First-principles data

With AM05, we obtain for Pd3Ag3Sn2 (P-6m2, no. 187) a volume per atom of 16.7 A^3/atom.
Calculations on NaLiO2 (P-6m2, no. 187) with HISS yield a volume per atom of 10.8 A^3/atom.
With DFT (PBEsol), we obtain for HfZrGe2O8 (I-4m2, no. 119) (biaxial ε_∥ = +1.5%, (100) plane) a volume per atom of 11.9 A^3/atom.
With DFT (PBEsol), we obtain for SrLaKSSe2 (Cmcm, no. 63) a volume per atom of 59.3 A^3/atom.
With EAM (force field), we obtain for Co5NiPt3 (P31m, no. 157) a volume per atom of 12.3 A^3/atom.
Calculations on B2AsN (P-4m2) with r2SCAN meta-GGA yield a volume per atom of 9.5 A^3/atom.
With HSEsol, we obtain for AgLa2Y (P4/mmm) a volume per atom of 30.2 A^3/atom.
With PET-OMAD-S (machine-learned potential), we obtain for Pb2SSe (C2/m, no. 12) (biaxial ε_∥ = -2%, (001) plane) a volume per atom of 26.5 A^3/atom.